Task: estimate the vdW-DF-cx result for In2 N7 Sc5 [C2/m] (C2/m chemical order, 33% hetero-pairs).
Answer: energy relative to the C2/m order with 38% unlike pairs 2.956 meV/atom

Task: estimate the PBEsol result for O8 V2 Zn3 [C2/m].
Answer: static dielectric constant 12.2

Task: estimate the r2SCAN result for rhombohedral BaTiO3.
Answer: energy relative to the Amm2 structure -0.47 meV/atom

Q: What does r2SCAN give for Ge1 O3 Ti1 [Amm2]?
A: The formation energy is -2.37 eV/atom.